DFT results

Q: What does HSE06 give for neutral antisite Mg on the In sublattice in In₃PdRh₂Mg₃ in P6̄2m, #189 (calculated in a cell of 27 atoms)?
A: The near-Fermi-level density of states (DOS, window half-width ≈ 0.4 eV) is 0.350 states/eV per atom.